Computed values

LAK on r2SCAN geometries predicts that InSb (F-43m) with Te replacing 6.25% of the Sb atoms (9.0×10²⁰ cm⁻³) (periodic array of neutral dopants, at the undoped r2SCAN+rVV10 lattice, no spin-orbit coupling) (remark: not checked against measurements; the sampled k-points may miss some valleys) has an EF − EC of 1.009 eV. r2SCAN meta-GGA predicts that an N dangling bond (backed by three Ga) near the interface of Al2SiO5 on GaN(0001) (1.0 Å into the GaN from interface 2, the N face, (000-1), of GaN against Al2SiO5, total charge +1, reaction: N-H + H on an anion → bare N + H2) (remark: one path at one site in one model; not checked against measurements) has an EIS relative to isolated DB⁰ + H2(g) + h⁺ at the GaN VBM of -4.05 eV. HSE06 at r2SCAN's lattice gives N on O's site next to N on O's site in bixbyite In2O3 in Ia-3 (charge +2, C2 symmetry, local vibrational mode: the only one, mainly a stretch of N-N) (remark: its lab check passed, but had no case like this) a harmonic vibrational frequency of 1444 cm^-1. harmonic transition-state theory on optB88-vdW//rev-vdW-DF2 predicts that the reaction Ni(tmeda)Cl* + Al(C2H5)3Cl* → Ni(tmeda)(C2H5)Cl* + Al(C2H5)2Cl* on Al-terminated Ni2Al3(10-11) (tmeda: tetramethylethylenediamine) (remark: the same calculation in rev-vdW-DF2 missed its lab check on barriers; a bond is so stretched that an adsorbate may be little more than its pieces; a pose with a barely broken bond is lower; the path may rise further; only an estimate, as no saddle converged) has a log10 of the site-normalized backward rate constant in s⁻¹ at unit coverages, 300 °C of 8.4. rev-vdW-DF2 predicts that atomic H adsorbed on Ir(211) precovered with 12.8 F per nm² (1.09 nm² cell) has a net charge of the adsorbed species by Bader analysis of -0.02 e, a work-function difference between the surface with and without the adsorbate of 0.03 eV and a wavenumber of the stiffest harmonic adsorbate mode of 1581 cm^-1. r2SCAN on r2SCAN+rVV10 geometries gives a surface O atom (bonded to 2 Ga, and to Hf of the adsorbate; 0.1 Å below the adsorbate-free surface's top heavy atom; one of 2 alike) beside reacted HfCl4 (split into Cl3Hf (on Ga and O) and Cl (on Ga)) on clean β-Ga2O3(010) surface (coverage 0.73 per nm²) (remark: the surface is metastable, as it has a lower form; other products may be lower) a Bader atomic charge q(O) in the electronic ground state of -1.30 e, a Q_Bader of O (final state, incl. core-hole charge) of -0.80 e and an initial-state ΔBE(O 1s) range across like atoms (max − min) of 0.13 eV. LAK on r2SCAN geometries predicts that a Zn atom (bonded to 4 O at 1.91 to 2.01 Å) in amorphous indium gallium zinc oxide with an atomic ratio of In:Ga:Zn = 2:1:2 (defect-free, quenched sample 6) (remark: such values missed their lab check; a learned potential made the glass) has a C_Q (e²qQ/h) of ⁶⁷Zn of 22.9 MHz. r2SCAN meta-GGA predicts that Zr substituting for Al at the Σ5 (310)[001] symmetric tilt grain boundary in θ-CuAl2 (one solute atom per 0.91 nm²) (remark: not checked against measurements) has a minimum segregation energy over all sites, relative to a substitutional site in bulk CuAl2 (negative if bound) of -0.62 eV. TASK gives indium on the arsenic site near the HfO2/indium-terminated InAs(001) interface (8.2 Å into the InAs from interface 1, the upper cation-terminated (001) face of InAs against HfO2, at a site bonded to 4 In) (remark: one site in one model; includes a wider rearrangement of the stack; not converged with the cell's size; the same calculation in HSE06 missed its lab check) an effective correlation energy U_eff at charge state +2 of 0.39 eV. r2SCAN meta-GGA predicts that diffusion of interstitial Li in Hf in #194 has a μ(Li) in the lowest-energy state of 0 μ_B, a ground-state relaxation volume of 13.4 Å^3 and a shortest Li-Hf distance in the lowest-energy state of 2.28 Å. r2SCAN meta-GGA predicts that one Fe interstitial in organosilicate glass (SiCOH) with one CH3 per Si (charge +1, mean over cells' lowest sites) (remark: this method missed its lab check; the glass is a bond-switching model) has a distance from Fe to its nearest neighbor of 1.99 Å. r2SCAN meta-GGA predicts that the (0001) surface of BeO in #186 (wurtzite structure, 21.9 Å slab, relaxed in the 1×1 cell, cut between atomic planes 1.65 Å apart, with Be outermost on one side and O on the other, on the side cut with O outermost, for the O atom 2.12 Å below the outermost atom) (remark: may depend on the slab's thickness) has an outward displacement from the ideal bulk position of -0.01 Å, a lateral displacement relative to the bulk-terminated position of 0.00 Å, a q_Bader of -1.67 e, a minimum O-Be distance of 1.621 Å and a magnetic moment on the atom of 0.07 μ_B.